{"compound": "the aqueous equilibrium [Au(C3H4N2)(H2O)3]³⁺ ⇌ [Au(C3H4N2)(OH)(H2O)2]²⁺ + H⁺", "system": "ligand, in any protonation state: imidazole", "method": "PBE0-D3(BJ)/SMD//B3LYP-D4 with 12 explicit outer waters", "remark": "the same calculation in ωB97M-V/SMD missed its lab check; the method's mean absolute error on like measurements is 2.2 log units", "−log Ka at 25 °C": -3.0}
{"compound": "aqueous-phase reaction Pb(C6H6O7)(H2O)5 → Pb(C6H5O7)(H2O)2⁻ + 3 H2O + H⁺", "system": "ligand, in any protonation state: citrate", "method": "PBE0-D3(BJ)/SMD//B3LYP-D4 with no outer waters and a literature proton hydration energy", "remark": "the same calculation in ωB97M-V/SMD missed its lab check; the method's mean absolute error on like measurements is 4.1 log units", "−log Ka at 25 °C": 1.4}
{"compound": "the aqueous equilibrium [Hf(HPO4)(H2O)6]²⁺ ⇌ [Hf(HPO4)(OH)(H2O)4]⁺ + H2O + H⁺", "system": "ligand, in any protonation state: phosphate", "method": "ωB97M-V/C-PCM//B3LYP-D4 with no outer waters and a literature proton hydration energy", "remark": "the same calculation in ωB97M-V/SMD missed its lab check", "−log Ka at 25 °C": -11.0}
{"compound": "the aqueous equilibrium [Co(C3H2O4)(H2O)4]⁺ ⇌ [Co(C3H2O4)(OH)(H2O)3] + H⁺", "system": "ligand, in any protonation state: malonate", "method": "r2SCAN-D4/SMD//B3LYP-D4 with no outer waters and a literature proton hydration energy", "remark": "the same calculation in ωB97M-V/SMD missed its lab check; the method's mean absolute error on like measurements is 4.0 log units", "−log Ka at 25 °C": 2.3}
{"compound": "the aqueous equilibrium [Sn(C2H4NO2)(OH)3(H2O)] ⇌ [Sn(C2H4NO2)(OH)4]⁻ + H⁺", "system": "ligand, in any protonation state: glycinate", "method": "ωB97M-V/C-PCM//B3LYP-D4 with no outer waters and a literature proton hydration energy", "remark": "the same calculation in ωB97M-V/SMD missed its lab check", "−log Ka at 25 °C": 3.7}
{"compound": "reaction [Au(C3H4N2)(H2O)]⁺(aq) ⇌ [Au(C3H4N2)(OH)](aq) + H⁺(aq)", "system": "ligand, in any protonation state: pyrazole", "method": "PBE0-D3(BJ)/SMD//B3LYP-D4 with 12 explicit outer waters", "remark": "the same calculation in ωB97M-V/SMD missed its lab check; the method's mean absolute error on like measurements is 2.2 log units", "−log Ka at 25 °C": 5.2}
{"compound": "ionization of [Fe(C2O4)(H2O)4] in water to its conjugate base [Fe(C2O4)(OH)(H2O)3]⁻ and H⁺", "system": "ligand, in any protonation state: oxalate", "method": "ωB97M-V/C-PCM//B3LYP-D4 with no outer waters and a literature proton hydration energy", "remark": "the same calculation in ωB97M-V/SMD missed its lab check", "−log Ka at 25 °C": 10.1}
{"compound": "the aqueous equilibrium [Hf(C2H4NO2)2(OH)2(H2O)] ⇌ [Hf(C2H4NO2)2(OH)3]⁻ + H⁺", "system": "ligand, in any protonation state: glycinate", "method": "ωB97M-V/SMD//B3LYP-D4 with 12 explicit outer waters", "remark": "this method missed its lab check; the method's mean absolute error on like measurements is 1.6 log units", "−log Ka at 25 °C": 6.5, "standard Gibbs energy of reaction (ΔrG°) at 25 °C [kJ mol⁻¹]": 36.9}
{"compound": "aqueous-phase reaction B(C2H4NO2)(OH)2 + H2O → B(C2H4NO2)(OH)3⁻ + H⁺", "system": "ligand, in any protonation state: glycinate", "method": "ωB97M-V/SMD//B3LYP-D4 with 12 explicit outer waters", "remark": "this method missed its lab check; the method's mean absolute error on like measurements is 1.6 log units", "−log Ka at 25 °C": 7.2, "standard Gibbs energy of reaction (ΔrG°) at 25 °C [kJ mol⁻¹]": 41.1}
{"compound": "aqueous-phase deprotonation [Ce(C2H5NO2)(OH)(H2O)5]³⁺ → [CeO(C2H5NO2)(H2O)5]²⁺ + H⁺", "system": "ligand, in any protonation state: glycinate", "method": "ωB97M-V/SMD//B3LYP-D4 with no outer waters and a literature proton hydration energy", "remark": "this method missed its lab check; the method's mean absolute error on like measurements is 4.1 log units", "−log Ka at 25 °C": -2.5, "standard Gibbs energy of reaction (ΔrG°) at 25 °C [kJ mol⁻¹]": -14.1}
{"compound": "reaction [Pt(C2H7NO)(H2O)2]²⁺ ⇌ [Pt(C2H6NO)(H2O)2]⁺ + H⁺ in aqueous solution", "system": "ligand, in any protonation state: ethanolamine", "method": "DLPNO-CCSD(T)/CBS//B3LYP-D4 plus ωB97M-V/SMD solvation with no outer waters and a literature proton hydration energy", "remark": "the same calculation in ωB97M-V/SMD missed its lab check; the method's mean absolute error on like measurements is 4.4 log units", "−log Ka at 25 °C": -0.9}
{"compound": "aqueous deprotonation step [Mg(C6H5O7)(H2O)3]⁻ → [Mg(C6H5O7)(OH)(H2O)2]²⁻ + H⁺", "system": "ligand, in any protonation state: citrate", "method": "LC-ωPBE-D3(BJ)/SMD//B3LYP-D4 with no outer waters and a literature proton hydration energy", "remark": "the same calculation in ωB97M-V/SMD missed its lab check; the method's mean absolute error on like measurements is 4.1 log units", "−log Ka at 25 °C": 16.2}
{"compound": "formation of [AsO2(HPO4)(OH)]²⁻ from [As(HPO4)(OH)4]⁻ in water with release of H2O and H⁺", "system": "ligand, in any protonation state: phosphate", "method": "PBE0-D3(BJ)/SMD//B3LYP-D4 with no outer waters and a literature proton hydration energy", "remark": "the same calculation in ωB97M-V/SMD missed its lab check; the method's mean absolute error on like measurements is 4.1 log units", "−log Ka at 25 °C": 4.6}
{"compound": "ionization of [Ti(C2H4NO2)2(OH)2] in water to its conjugate base [TiO(C2H4NO2)2(OH)]⁻ and H⁺", "system": "ligand, in any protonation state: glycinate", "method": "DLPNO-CCSD(T)/CBS//B3LYP-D4 plus ωB97M-V/SMD solvation with no outer waters and a literature proton hydration energy", "remark": "the same calculation in ωB97M-V/SMD missed its lab check; the method's mean absolute error on like measurements is 4.4 log units", "−log Ka at 25 °C": 2.6}
{"compound": "reaction [Au(HSO4)(OH)(H2O)2]⁺(aq) ⇌ [Au(SO4)(OH)(H2O)2](aq) + H⁺(aq)", "system": "ligand, in any protonation state: sulfate", "method": "PBE0-D3(BJ)/SMD//B3LYP-D4 with no outer waters and a literature proton hydration energy", "remark": "the same calculation in ωB97M-V/SMD missed its lab check; the method's mean absolute error on like measurements is 4.1 log units", "−log Ka at 25 °C": -8.9}
{"compound": "aqueous-phase deprotonation [Ga(C3H4N2)2(H2O)4]³⁺ → [Ga(C3H4N2)2(OH)(H2O)3]²⁺ + H⁺", "system": "ligand, in any protonation state: imidazole", "method": "PBE0-D3(BJ)/SMD//B3LYP-D4 with no outer waters and a literature proton hydration energy", "remark": "the same calculation in ωB97M-V/SMD missed its lab check; the method's mean absolute error on like measurements is 4.1 log units", "−log Ka at 25 °C": -0.7}
{"compound": "aqueous-phase deprotonation [La(NH2OH)(H2O)7]³⁺ → [La(NH2OH)(OH)(H2O)6]²⁺ + H⁺", "system": "ligand, in any protonation state: hydroxylamine", "method": "PBE0-D3(BJ)/SMD//B3LYP-D4 with no outer waters and a literature proton hydration energy", "remark": "the same calculation in ωB97M-V/SMD missed its lab check; the method's mean absolute error on like measurements is 4.1 log units", "−log Ka at 25 °C": 9.4}
{"compound": "[Zn(C3H4N2)2(H2O)4]²⁺ = [Zn(C3H4N2)2(OH)(H2O)2]⁺ + H2O + H⁺ (aqueous)", "system": "ligand, in any protonation state: pyrazole", "method": "r2SCAN-D4/SMD//B3LYP-D4 with 12 explicit outer waters", "remark": "the same calculation in ωB97M-V/SMD missed its lab check; the method's mean absolute error on like measurements is 2.6 log units", "−log Ka at 25 °C": 4.4}
{"compound": "aqueous-phase conversion of [Ba(H2PO4)(H2O)8]⁺ to [Ba(HPO4)(H2O)7] with release of H2O and H⁺", "system": "ligand, in any protonation state: phosphate", "method": "ωB97M-V/C-PCM//B3LYP-D4 with no outer waters and a literature proton hydration energy", "remark": "the same calculation in ωB97M-V/SMD missed its lab check", "−log Ka at 25 °C": 4.7}
{"compound": "the aqueous equilibrium [Ni(NH2OH)(H2O)5]²⁺ ⇌ [Ni(NH2OH)(OH)(H2O)4]⁺ + H⁺", "system": "ligand, in any protonation state: hydroxylamine", "method": "ωB97M-V/SMD//B3LYP-D4 with 12 explicit outer waters", "remark": "this method missed its lab check; the method's mean absolute error on like measurements is 1.6 log units", "−log Ka at 25 °C": 6.9, "standard Gibbs energy of reaction (ΔrG°) at 25 °C [kJ mol⁻¹]": 39.4}
{"compound": "the aqueous equilibrium [Sn(H2PO4)(OH)3(H2O)2] ⇌ [Sn(HPO4)(OH)3(H2O)2]⁻ + H⁺", "system": "ligand, in any protonation state: phosphate", "method": "ωB97M-V/SMD//B3LYP-D4 with 12 explicit outer waters plus a DLPNO-CCSD(T) correction found without them", "remark": "the same calculation in ωB97M-V/SMD missed its lab check; the method's mean absolute error on like measurements is 1.9 log units", "−log Ka at 25 °C": 3.8}
{"compound": "the aqueous equilibrium [La(HO2)2(H2O)5]⁺ ⇌ [La(HO2)2(OH)(H2O)3] + H2O + H⁺", "system": "ligand, in any protonation state: peroxide", "method": "r2SCAN-D4/SMD//B3LYP-D4 with 12 explicit outer waters", "remark": "the same calculation in ωB97M-V/SMD missed its lab check; the method's mean absolute error on like measurements is 2.6 log units", "−log Ka at 25 °C": 10.2}
{"compound": "aqueous deprotonation step [Ag(C3H2O4)(H2O)]⁻ → [Ag(C3H2O4)(OH)]²⁻ + H⁺", "system": "ligand, in any protonation state: malonate", "method": "r2SCAN-D4/SMD//B3LYP-D4 with 12 explicit outer waters", "remark": "the same calculation in ωB97M-V/SMD missed its lab check; the method's mean absolute error on like measurements is 2.6 log units", "−log Ka at 25 °C": 9.2}
{"compound": "aqueous-phase deprotonation step [Al(C10H13N2O8)(H2O)] → [Al(C10H12N2O8)]⁻ + H2O + H⁺", "system": "ligand, in any protonation state: ethylenediaminetetraacetate", "method": "ωB97M-V/SMD//B3LYP-D4 with 12 explicit outer waters", "remark": "this method missed its lab check; the method's mean absolute error on like measurements is 1.6 log units", "−log Ka at 25 °C": 1.2, "standard Gibbs energy of reaction (ΔrG°) at 25 °C [kJ mol⁻¹]": 6.7}
{"compound": "ionization of [Sn(C2O4)(OH)2(H2O)2] in water to its conjugate base [Sn(C2O4)(OH)3(H2O)]⁻ and H⁺", "system": "ligand, in any protonation state: oxalate", "method": "PBE0-D3(BJ)/SMD//B3LYP-D4 with no outer waters and a literature proton hydration energy", "remark": "the same calculation in ωB97M-V/SMD missed its lab check; the method's mean absolute error on like measurements is 4.1 log units", "−log Ka at 25 °C": 0.7}
{"compound": "ionization of [Sn(C6H6O7)(H2O)] in water to its conjugate base [Sn(C6H5O7)(H2O)]⁻ and H⁺", "system": "ligand, in any protonation state: citrate", "method": "DLPNO-CCSD(T)/CBS//B3LYP-D4 plus ωB97M-V/SMD solvation with no outer waters and a literature proton hydration energy", "remark": "the same calculation in ωB97M-V/SMD missed its lab check; the method's mean absolute error on like measurements is 4.4 log units", "−log Ka at 25 °C": 1.0}
{"compound": "aqueous-phase reaction Ba(C6H6O7)(H2O)8 → Ba(C6H5O7)(H2O)5⁻ + 3 H2O + H⁺", "system": "ligand, in any protonation state: citrate", "method": "ωB97M-V/SMD//B3LYP-D4 with 12 explicit outer waters", "remark": "this method missed its lab check; the method's mean absolute error on like measurements is 1.6 log units", "−log Ka at 25 °C": 5.3, "standard Gibbs energy of reaction (ΔrG°) at 25 °C [kJ mol⁻¹]": 30.0}
{"compound": "the aqueous equilibrium [FeCl3(H2O)3] ⇌ [FeCl3(OH)(H2O)]⁻ + H2O + H⁺", "method": "r2SCAN-D4/SMD//B3LYP-D4 with no outer waters and a literature proton hydration energy", "remark": "the same calculation in ωB97M-V/SMD missed its lab check; the method's mean absolute error on like measurements is 4.0 log units", "−log Ka at 25 °C": 2.0}
{"compound": "aqueous equilibrium [Pb(C3H2O4)(H2O)3] + 2 H2O ⇌ [Pb(C3H2O4)(OH)(H2O)4]⁻ + H⁺", "system": "ligand, in any protonation state: malonate", "method": "ωB97M-V/SMD//B3LYP-D4 with 12 explicit outer waters", "remark": "this method missed its lab check; the method's mean absolute error on like measurements is 1.6 log units", "−log Ka at 25 °C": 9.8, "standard Gibbs energy of reaction (ΔrG°) at 25 °C [kJ mol⁻¹]": 56.0}
{"compound": "the aqueous equilibrium [Cd(C6H5O7)(H2O)5]⁻ ⇌ [Cd(C6H5O7)(OH)(H2O)2]²⁻ + 2 H2O + H⁺", "system": "ligand, in any protonation state: citrate", "method": "PBE0-D3(BJ)/SMD//B3LYP-D4 with 12 explicit outer waters", "remark": "the same calculation in ωB97M-V/SMD missed its lab check; the method's mean absolute error on like measurements is 2.2 log units", "−log Ka at 25 °C": 7.7}
{"compound": "reaction [Ni(C3H4N2)2(H2O)4]²⁺ ⇌ [Ni(C3H4N2)2(OH)(H2O)3]⁺ + H⁺ in aqueous solution", "system": "ligand, in any protonation state: imidazole", "method": "ωB97M-V/SMD//B3LYP-D4 with 12 explicit outer waters", "remark": "this method missed its lab check; the method's mean absolute error on like measurements is 1.6 log units", "−log Ka at 25 °C": 9.4, "standard Gibbs energy of reaction (ΔrG°) at 25 °C [kJ mol⁻¹]": 53.6}
{"compound": "the aqueous equilibrium [Sr(C3H3O4)(H2O)6]⁺ + H2O ⇌ [Sr(C3H2O4)(H2O)7] + H⁺", "system": "ligand, in any protonation state: malonate", "method": "PBE0-D3(BJ)/SMD//B3LYP-D4 with 12 explicit outer waters", "remark": "the same calculation in ωB97M-V/SMD missed its lab check; the method's mean absolute error on like measurements is 2.2 log units", "−log Ka at 25 °C": 2.1}